First-principles data

Calculations on a freestanding Hf$_{0.5}$Zr$_{0.5}$O$_{2}$ membrane with (011) faces and 8 cation layers, derived from the polar oIII polymorph (Pca2_1) (polar direction c, Hf/Zr/Hf/Zr plane sequence, per 37 Å² cell the positive face gains 1 F⁻ and the negative face has as many O replaced with F) with r2SCAN+rVV10 (remark: not checked against measurements) yield a mean cation Bader charge in cation layer 7 (counted from the polarization's positive face) of 2.69 e and a mean cation Bader charge in cation layer 8 (counted from the polarization's positive face) of 2.62 e.